When trigonal Bi2 K1 La1 Li2 (space group P-3m1, trigonal) is calculated with GW (G0W0 from HSE06), the theoretical energy gap is 1.17 eV.
We ran BLYP on tetragonal Mn4 Ni3 Pd2 Pt1 (space group P4mm, tetragonal) and found that its density of states within about 0.2 eV of the Fermi energy is 0.834 states/eV per atom, its spin polarization P close to the Fermi level is -15.43 % and its highest spin moment of any atom is 3.627 μ_B.